Computed values

formula & space group & functional & remark & result \\
\hline
ScWN2 & #2 & r²SCAN+rVV10 & - & elastic shear modulus 189 GPa; elastic modulus 469 GPa \\
La4Ga6O15 & #46 & HSE06 & - & E_f -2.64 eV/atom \\
Ti3O3N2 & Cmcm & r²SCAN & - & ρ_calc 3.99 g/cm^3; decomposition energy (negative if stable) 14 meV/atom; cohesive energy of the solid 6.61 eV/atom \\
NdMn4Si2 & #136 & r²SCAN & 4f moments left out & net magnetization 0.00 μB/atom \\
NaGaGeS4 & I-4 & r²SCAN+rVV10 & - & net magnetization 0.00 μB/atom \\
(02-21)-oriented Ba8La15RhO32 surface & #166 & r²SCAN & - & surface formation energy 0.93 J/m^2 \\
Ba4Al2Te2S5 & #127 & r²SCAN & - & E_f -1.93 eV/atom \\
MoSBr & #216 & HSE06 & - & calculated minimum direct band gap 1.80 eV; calculated fundamental gap including spin–orbit effects 1.72 eV \\